Computed values

Crystal	System	Functional	Remark	Result
(1-102) face of alpha-phase Al2O3, hydroxylated to 4.1 terminally bound and 4.1 bridge-bonded OH per nm²	surface Al atom (bonded to 4 O, and to O of the adsorbate; 0.7 Å below the adsorbate-free surface's top heavy atom) beside intact adsorbed acetic acid, areal coverage of 0.82 per square nanometer	r2SCAN ΔSCF on r2SCAN+rVV10 geometries	its calibration, in a metal, may not carry over; a bond of the surface opens	binding energy Eb of the aluminum 2p3/2 level with respect to the vacuum level of the surface without adsorbates (calibrated to one measured line) 79.73 eV
bare AlN(10-10) surface	surface Al atom (bonded to 3 N, and to N of the adsorbate; 0.1 Å above the adsorbate-free surface's top heavy atom; one of 3 alike) beside reacted Hf(NEtMe)4 (split into C9H24HfN3 (on Al and N) and C3H8N (on Al)), areal coverage of 0.59 per square nanometer	r2SCAN ΔSCF on r2SCAN+rVV10 geometries	its lab check passed, but had no case like this; its calibration, in a metal, may not carry over; other products may be lower	binding energy Eb of the aluminum 2p3/2 level with respect to the vacuum level of the surface without adsorbates (calibrated to one measured line) 77.97 eV
clean Al(111) surface	surface Al atom (bonded to 6 Al, and to F of the adsorbate; 0.4 Å above the adsorbate-free surface's top heavy atom) beside intact adsorbed WF6, areal coverage of 0.91 per square nanometer	r2SCAN ΔSCF on r2SCAN+rVV10 geometries	its lab check passed, but had no case like this; partly dissociated, with a bond stretched by over 18%; at best metastable, as a reacted form is lower	Al 2p3/2 BE (vs. EF, one-point calibration to experiment) 73.22 eV; Al 2p3/2 binding energy shift relative to the substrate peak 0.57 eV; initial-state contribution to the Al 2p3/2 core-level shift relative to the substrate peak 0.44 eV; final-state term of ΔEB(Al 2p3/2) relative to the substrate peak 0.13 eV